First-principles data

According to DFT-HSE06, Ni₇AuAl₄ in Pm, #6 has a formation energy of -0.49 eV per atom.
At the DFT-r2SCAN level, BaAl₂GeO₆ in R3̄, #148 shows a formation energy of -2.91 eV per atom.
According to DFT-r2SCAN, Zr₃Rh₂Pt in P4/mmm, #123 has a formation energy of -0.86 eV per atom.
At the rVV10 level, Ti2Se3 in R-3m shows a formation energy of -1.00 eV per atom.